{"formula": "twofold-coordinated O with a dangling bond (bonded to two Hf) near the a-HfO2/monolayer-WS2 interface", "case": "at a depth of 1.4 Å in amorphous HfO2 from interface 2", "xc": "r2SCAN+rVV10", "remark": "one site in one model; shallow levels aren't counted", "lowest-energy charge state throughout the monolayer WS2 gap [e]": -1}